[PBE] 4H-ZnS, neutral Zn-site vacancy (VZn) (site 1 of 2), 32 atoms/cell: average outward displacement of the defect's nearest neighbors = -0.018 Å, largest host-atom relaxation distance = 0.059 Å
[PBEsol] ZrTi3O8 in C222, neutral Ti vacancy (site 2 of 2), 36-atom cell: average outward displacement of the defect's nearest neighbors = 0.231 Å, largest host-atom relaxation distance = 0.591 Å
[PBE] Mg2Zn3O5 in R3m, neutral Mg vacancy (site 2 of 2), 30-atom cell: average outward displacement of the defect's nearest neighbors = 0.262 Å, largest host-atom relaxation distance = 0.284 Å
[PBEsol] vacancy-ordered double perovskite Cs2SnBr6 in Fm-3m, neutral Sn vacancy, 36-atom cell (remark: doubtful: the run may have ended in a false, metastable or unconverged electronic or spin state): average outward displacement of the defect's nearest neighbors = -0.171 Å, largest host-atom relaxation distance = 1.177 Å
[PBE] ordered Hg0.5Zn0.5Ga2S4 in P1, neutral S-site vacancy (VS) (site 1 of 4), 28 atoms/cell: average outward displacement of the defect's nearest neighbors = -0.060 Å, largest host-atom relaxation distance = 0.552 Å
[rev-vdW-DF2] rocksalt PbSe in Fm-3m, neutral Pb-site vacancy (VPb), 32 atoms/cell: average outward displacement of the defect's nearest neighbors = 0.016 Å, largest host-atom relaxation distance = 0.066 Å
[PBEsol] rocksalt SnTe in Fm-3m, neutral Te-site vacancy (VTe), 32 atoms/cell: average outward displacement of the defect's nearest neighbors = -0.166 Å, largest host-atom relaxation distance = 0.607 Å
[PBE] AlTaN2O in Cc, neutral Al vacancy, 40-atom cell: average outward displacement of the defect's nearest neighbors = 0.235 Å, largest host-atom relaxation distance = 0.380 Å
[PBEsol] PdPtSTe in Pmm2, neutral antisite Pd on the Pt sublattice (PdPt), 32 atoms/cell: average outward displacement of the defect's nearest neighbors = 0.005 Å, largest host-atom relaxation distance = 0.027 Å
[LDA] ordered MgS0.25Se0.75 in R3m, neutral S-site vacancy (VS), 32 atoms/cell: average outward displacement of the defect's nearest neighbors = -0.145 Å, largest host-atom relaxation distance = 0.359 Å
[PBE] LaYNb2O8 in C2, neutral Nb vacancy (site 2 of 2), 24-atom cell: average outward displacement of the defect's nearest neighbors = 0.323 Å, largest host-atom relaxation distance = 0.529 Å
[PBE] ordered Ge0.5Si2.5N4 in I-4, neutral Si-site vacancy (VSi) (site 2 of 2), 28 atoms/cell: average outward displacement of the defect's nearest neighbors = 0.188 Å, largest host-atom relaxation distance = 0.228 Å